First-principles data

C₃₁H₁₉N₃ [Cc], at 1.5 GPa / rVV10 / calculated smallest direct gap 2.120 eV